perovskite SrTiO3 with 1 Ti vacancy and 2 O vacancies in 4 formula units, lowest arrangement found, stress-free, space group P1, pseudocubic axes a ≤ b ≤ c; PBEsol on r2SCAN+rVV10 geometries (remark: not checked against measurements); average BEC of Sr along a: 2.47 e; mean Born effective charge Z*bb of Sr: 2.63 e; site-averaged BEC of Sr along c: 2.39 e; average BEC of Ti along a: 4.67 e; mean Born effective charge Z*bb of Ti: 4.83 e; site-averaged BEC of Ti along c: 5.10 e
SrTiO3 perovskite, film orientation: (001), in-plane lattice: clamped to LaNiO3, space group: I4cm, axes: pseudocubic with a ≤ b; PBEsol on r2SCAN+rVV10 geometries (remark: not checked against measurements); average BEC of Sr along a: 2.50 e; mean Born effective charge Z*bb of Sr: 2.50 e; site-averaged BEC of Sr along c: 2.64 e; average BEC of Ti along a: 7.21 e; mean Born effective charge Z*bb of Ti: 7.21 e; site-averaged BEC of Ti along c: 5.98 e
perovskite-phase SrTiO3 with Ba occupying 4 of the Sr sites in 8 formula units, stress-free SQS, single configuration, sp. gr. Cc, pseudocubic c ≥ b ≥ a; PBEsol on r2SCAN+rVV10 geometries (remark: not checked against measurements); average BEC of Sr along a: 2.58 e; mean Born effective charge Z*bb of Sr: 2.58 e; site-averaged BEC of Sr along c: 2.59 e; average BEC of Ba along a: 2.76 e; mean Born effective charge Z*bb of Ba: 2.76 e; site-averaged BEC of Ba along c: 2.79 e
Sr3Sn2O7 (Ruddlesden-Popper), unstressed polar Cmc2₁ phase, ideal Ruddlesden-Popper axes with a ≤ b; PBEsol on r2SCAN+rVV10 geometries (remark: not checked against measurements); average BEC of Sr along a: 2.43 e; mean Born effective charge Z*bb of Sr: 2.43 e; site-averaged BEC of Sr along c: 2.62 e; average BEC of Sn along a: 4.28 e; mean Born effective charge Z*bb of Sn: 4.28 e; site-averaged BEC of Sn along c: 3.85 e
perovskite SrTiO3, (110) film at +2% biaxial strain, space group Cc, pseudocubic axes a ≤ b; PBEsol on r2SCAN+rVV10 geometries (remark: not checked against measurements); average BEC of Sr along a: 2.54 e; mean Born effective charge Z*bb of Sr: 2.54 e; site-averaged BEC of Sr along c: 2.59 e; average BEC of Ti along a: 6.80 e; mean Born effective charge Z*bb of Ti: 6.80 e; site-averaged BEC of Ti along c: 6.28 e